Calculations on a (001)-oriented surface of IrSb2 (space group P21/c) (12.2 Å film) with DFT (PBEsol) yield a surface energy of 1.14 J m⁻². With hybrid DFT (HSE06), we obtain for the (101) surface of CaV2Ga4 (space group I4/mmm) (8.1 Å film) (remark: doubtful: it includes the strain energy of another functional's geometry) a surface energy of 1.48 J m⁻². With r2SCAN+D3(BJ)-ATM, we obtain for a (11-20)-oriented surface of Y4Ag2InGa (space group R-3m) (10.2 Å film) a surface energy of 1.22 J m⁻². With DFT-LDA, we obtain for a (110)-oriented surface of In2GeS (space group I-42d) (8.5 Å film) (remark: doubtful: it includes the strain energy of another functional's geometry) a surface energy of 0.57 J m⁻². With HSE03, we obtain for a (10-10)-oriented surface of Ta2Fe3Co (space group P63/mmc) (8.1 Å film) (remark: doubtful: it includes the strain energy of another functional's geometry) a surface energy of 2.52 J m⁻². With HISS, we obtain for the (10-10) surface of PdNiCu2 (space group R-3m) (6.7 Å film) (remark: doubtful: it includes the strain energy of another functional's geometry) a surface energy of 1.32 J m⁻². With LDA (VWN), we obtain for a (100)-oriented surface of Au3Cu (space group I4/mmm) (9.9 Å film) (remark: doubtful: it includes the strain energy of another functional's geometry) a surface energy of 1.47 J m⁻². Calculations on the (100) surface of InAlAsSb (space group Pmn21) (10.8 Å film) with hybrid DFT (HSE06) yield a surface energy of 0.51 J m⁻². Calculations on the (10-10) surface of NiCu5 (space group P-3m1) (8.7 Å film) with MEAM (force field) yield a surface energy of 1.42 J m⁻². Calculations on a (110)-oriented surface of In2PBi (space group I-42d) (4.5 Å film) with r2SCAN+SOC yield a surface energy of 0.37 J m⁻². Calculations on a (010)-oriented surface of Cd2STe (space group Pmc21) (22.5 Å film) with r2SCAN+D3(BJ) yield a surface energy of 0.39 J m⁻². Calculations on the (100) surface of BaNiAuP (space group P4/nmm) (3.9 Å film) with hybrid DFT (HSE06) (remark: doubtful: it includes the strain energy of another functional's geometry) yield a surface energy of 0.66 J m⁻².